DFT results

r²SCAN+SOC gives VWB₄ (Pmmm, no. 47) a density of electronic states g(E) within roughly 0.2 eV on either side of the Fermi level of 0.422 states/eV per atom.
PBEsol gives BaLaFeTaO₆ (I4̄, no. 82) (-2.4% uniaxial strain along [100], other dimensions held) a density of electronic states g(E) within roughly 0.2 eV on either side of the Fermi level of 0.377 states/eV per atom, a DOS spin polarization near EF of -100 %, a largest local spin magnetic moment μ_spin of 3.555 μ_B and a longitudinal stress in uniaxial tension (+) or compression (−) of -6.256 GPa.
r²SCAN-L gives VRh8 (I4/mmm) a density of electronic states g(E) within roughly 0.2 eV on either side of the Fermi level of 1.091 states/eV per atom.
LDA predicts that Hf₃Co₄Al (R3̄m, no. 166) (on the lattice of Hf3Ru4Al) has a density of electronic states g(E) within roughly 0.2 eV on either side of the Fermi level of 0.877 states/eV per atom, a DOS spin polarization near EF of -13.72 % and a largest local spin magnetic moment μ_spin of 0.621 μ_B.
OFR2 predicts that HfTaGe (P4/nmm) has a density of electronic states g(E) within roughly 0.2 eV on either side of the Fermi level of 0.346 states/eV per atom.
r2SCAN predicts that Nb2Co3Cu (R-3m) (+2% biaxial strain in the (10-10) plane) has a density of electronic states g(E) within roughly 0.2 eV on either side of the Fermi level of 1.308 states/eV per atom, a strain energy per atom of 13.40 meV per atom and an average in-plane normal stress (+ tensile, − compressive) of 8.227 GPa.
HSE06 gives Fe3TlCd2 (P4/mmm) a density of electronic states g(E) within roughly 0.2 eV on either side of the Fermi level of 0.254 states/eV per atom, a DOS spin polarization near EF of -17.76 % and a largest local spin magnetic moment μ_spin of 3.259 μ_B.
r2SCAN predicts that V₅In₄ (I4/mmm, no. 139) has a density of electronic states g(E) within roughly 0.2 eV on either side of the Fermi level of 0.555 states/eV per atom.
PBEsol gives Hf₄TlGaN₂ (P6̄m2, no. 187) a density of electronic states g(E) within roughly 0.2 eV on either side of the Fermi level of 0.310 states/eV per atom.
revTPSS predicts that Nb3MoRu2 (P4/mmm) (-2% biaxial strain in the (001) plane) has a density of electronic states g(E) within roughly 0.2 eV on either side of the Fermi level of 0.798 states/eV per atom.
r²SCAN+SOC gives Fe₂Co (I4/mmm, no. 139) a density of electronic states g(E) within roughly 0.2 eV on either side of the Fermi level of 0.381 states/eV per atom, a largest local spin magnetic moment μ_spin of 2.807 μ_B and a largest absolute orbital contribution to an atom's magnetic moment of 0.060 μ_B.
LDA gives MgSn₃N (Pm3̄m, no. 221) a density of electronic states g(E) within roughly 0.2 eV on either side of the Fermi level of 0.885 states/eV per atom.
PBEsol predicts that Ti₃MoCu₃ (R3m, no. 160) (at 4.5 GPa) has a density of electronic states g(E) within roughly 0.2 eV on either side of the Fermi level of 0.977 states/eV per atom.
r2SCAN gives FeCoNi₃ (R3m, no. 160) (at 4 GPa) a density of electronic states g(E) within roughly 0.2 eV on either side of the Fermi level of 0.869 states/eV per atom, a DOS spin polarization near EF of -69.37 % and a largest local spin magnetic moment μ_spin of 2.815 μ_B.
PBEsol predicts that Ga₂AlN₂Sb (Imm2, no. 44) (on the lattice of Ga2AlN2As) has a density of electronic states g(E) within roughly 0.2 eV on either side of the Fermi level of 0.280 states/eV per atom.
AM05 predicts that MoNi₅Al₄ (P4/mmm, no. 123) has a density of electronic states g(E) within roughly 0.2 eV on either side of the Fermi level of 0.595 states/eV per atom.
r²SCAN+SOC gives Cu₇Ag₂ (P3̄1m, no. 162) (+3% shear strain between [0001] and [1-100]) (remark: doubtful) a density of electronic states g(E) within roughly 0.2 eV on either side of the Fermi level of 0.254 states/eV per atom.
PBEsol gives Y₄PdAu₂Zn (R3̄m, no. 166) (-2% uniaxial strain along [11-20]) a density of electronic states g(E) within roughly 0.2 eV on either side of the Fermi level of 0.610 states/eV per atom, a strain energy per atom of 2.373 meV per atom and a longitudinal stress in uniaxial tension (+) or compression (−) of -1.738 GPa.
HSE06 predicts that VW₃C₂N₂ (P3m1, no. 156) has a density of electronic states g(E) within roughly 0.2 eV on either side of the Fermi level of 0.204 states/eV per atom.
r2SCAN predicts that Zr₂SiC (P6₃/mmc, no. 194) (-0.5% biaxial strain in the (0001) plane) has a density of electronic states g(E) within roughly 0.2 eV on either side of the Fermi level of 0.350 states/eV per atom, a strain energy per atom of 0.662 meV per atom and an average in-plane normal stress (+ tensile, − compressive) of -1.435 GPa.
r2SCAN gives TiCo5 (Cm) (+1.5% biaxial strain in the (010) plane, other dimensions held) (remark: doubtful) a density of electronic states g(E) within roughly 0.2 eV on either side of the Fermi level of 0.942 states/eV per atom, a DOS spin polarization near EF of -45.29 % and a largest local spin magnetic moment μ_spin of 1.708 μ_B.
HSE06 gives TaPd₃Rh₅ (Imm2, no. 44) a density of electronic states g(E) within roughly 0.2 eV on either side of the Fermi level of 0.720 states/eV per atom.
PBEsol predicts that Ta₄Rh (I4/m, no. 87) has a density of electronic states g(E) within roughly 0.2 eV on either side of the Fermi level of 0.674 states/eV per atom.
PBEsol predicts that FeV₂InN (P4/mmm, no. 123) has a density of electronic states g(E) within roughly 0.2 eV on either side of the Fermi level of 0.897 states/eV per atom, a DOS spin polarization near EF of -23.17 %, a G_VRH of 94.97 GPa, a VRH Young's modulus of 247.0 GPa, a single-crystal elastic constant C11 of 371.9 GPa and a single-crystal elastic constant C12 of 141.9 GPa.
PBEsol predicts that Ti₂WCu₆ (P6/mmm, no. 191) has a density of electronic states g(E) within roughly 0.2 eV on either side of the Fermi level of 0.362 states/eV per atom.
r2SCAN gives CN (P6₃mc, no. 186) a density of electronic states g(E) within roughly 0.2 eV on either side of the Fermi level of 0.412 states/eV per atom, a Fermi-surface average of vF of 5.345 10⁵ m/s and a total energy with respect to the Pnnm structure of 1711 meV per atom.
r2SCAN gives FeIr₄Ni₄ (I4/mmm, no. 139) (on the lattice of FeCo4Ni4) a density of electronic states g(E) within roughly 0.2 eV on either side of the Fermi level of 0.864 states/eV per atom, a DOS spin polarization near EF of 2.56 % and a largest local spin magnetic moment μ_spin of 2.440 μ_B.
LDA predicts that CoIrGeSi₃ (R3m, no. 160) has a density of electronic states g(E) within roughly 0.2 eV on either side of the Fermi level of 0.342 states/eV per atom.
PBEsol gives Cu₃Ag (Pmmn, no. 59) a density of electronic states g(E) within roughly 0.2 eV on either side of the Fermi level of 0.328 states/eV per atom.
HSE06 predicts that Fe₃Pt₄Si (I4/mmm, no. 139) has a density of electronic states g(E) within roughly 0.2 eV on either side of the Fermi level of 0.224 states/eV per atom, a DOS spin polarization near EF of -16.28 % and a largest local spin magnetic moment μ_spin of 3.504 μ_B.
r2SCAN predicts that anti-CdCl2-type yttrium hypocarbide (+3.6% shear strain between [0001] and [11-20]) has a density of electronic states g(E) within roughly 0.2 eV on either side of the Fermi level of 0.756 states/eV per atom, a Fermi-surface average of vF of 2.255 10⁵ m/s, a strain energy per atom of 1.392 meV per atom and a shear stress of 0.521 GPa.
r2SCAN predicts that La₂Fe₂CSi₂ (C2/m, no. 12) has a density of electronic states g(E) within roughly 0.2 eV on either side of the Fermi level of 0.433 states/eV per atom.